Computed values

Crystal  Symmetry  System  Theory  Mean ε_trans [%]
α-Ti  P63/mmc  +1.5% uniaxial strain along [0001]  PBEsol  -0.445